{"formula": "Cu2Ga2Se3S", "sg": "C2", "xc": "LDA", "E_mix (ref. CuGaSe₂ and CuGaS₂, both I4̄2d) [meV atom⁻¹]": 1.200}